DFT results

BiSeI (Pnma)
functional: r²SCAN + spin-orbit coupling
remark: The undoped crystal's own electrons and holes change the coefficient by 10 μV/K or more up to 10¹⁸ per cm³ at 900 K, and the second set's often at heavier doping and lower temperature too. Those values hang on the gap, and on giving electrons and holes the same relaxation time. r2SCAN usually makes a gap too narrow. HSE06 gives these bands a gap of 1.39 eV
undoped conductivity over relaxation time (a, 600 K): 0.00015 ×10¹⁸ per Ω m s
undoped conductivity over relaxation time (a, 900 K): 0.0073 ×10¹⁸ per Ω m s
undoped conductivity over relaxation time (b, 600 K): 0.00063 ×10¹⁸ per Ω m s
undoped conductivity over relaxation time (b, 900 K): 0.035 ×10¹⁸ per Ω m s
undoped conductivity over relaxation time (c, 600 K): 0.00022 ×10¹⁸ per Ω m s
undoped conductivity over relaxation time (c, 900 K): 0.012 ×10¹⁸ per Ω m s